compound; case; theory; remark; isotropic ⁶⁷Zn hyperfine coupling constant [MHz]; ⁶⁷Zn hyperfine principal value (smallest in magnitude) [MHz]; ⁶⁷Zn hyperfine tensor eigenvalue of second-largest magnitude [MHz]; principal ⁶⁷Zn HFCC (largest in magnitude) [MHz]
amorphous Ga-Zn oxide (Ga:Zn = 1:1); "Zn atom (neighbours O at 1.85 and 2.00 Å; nearest metal Ga at 2.71 Å; 2.17 Å from the defect) with the most spin in its sphere at an O vacancy (charge +1; the missing O was bonded to 2 Ga and 1 Zn; nearest metals Ga at 1.9 Å, Zn at 2.2 Å, Ga at 2.9 Å, Ga at 3.0 Å and Ga at 3.6 Å)"; LAK on r2SCAN geometries; "not checked against measurements; a learned potential made the glass; the isotropic part lacks core polarization; this form is never the stable one in HSE06"; 358; 346; 349; 380
low-density a-InGaZnO4 model with ρ = 4.75 g·cm⁻³; "Zn atom (neighbours O at 1.89, 1.94, 1.96 and 2.07 Å; nearest metal In at 3.05 Å; 4.71 Å from the defect) at an O vacancy (charge +1; the missing O was bonded to 2 In and 1 Ga; nearest metals Ga at 1.8 Å, In at 2.1 Å, Zn at 3.3 Å, In at 3.5 Å and In at 3.7 Å)"; HSE06 on r2SCAN geometries; "not checked against measurements; a learned potential made the glass; the isotropic part lacks core polarization; this form is never the stable one in HSE06"; 10.6; 9.9; 10.0; 11.9